formula  symmetry  system  theory  conductivity mass of electrons (n = 10¹⁹ cm⁻³, T = 600 K) [m_e]  doping-optimized n-type power factor at 600 K for a 10 fs scattering time [μW/(cm K²)]  maximum n-type power factor along the best axis at 600 K (τ = 10 fs) [μW/(cm K²)]  conductivity mass of holes (p = 10¹⁹ cm⁻³, T = 600 K) [m_e]  p-type PF_max (600 K, τ = 10 fs) [μW/(cm K²)]  maximum p-type power factor along the best axis at 600 K (τ = 10 fs) [μW/(cm K²)]
Tl$_2$CuZnScTe$_4$  R3m  temperature: 600, doping: 19  r2SCAN with spin-orbit coupling  1.37  32.2  43.3  0.45  7.8  11.1